First-principles data

crystal  space group  functional  result
Al1 Mo16 S20 Se12 Ti4  P-43m  r²SCAN  computed smallest direct band-gap energy E_g,dir 0.17 eV; computed band gap with SOC 0.16 eV
Ag3 F8  P2_1/c  HSE06  computed smallest direct band-gap energy E_g,dir 2.43 eV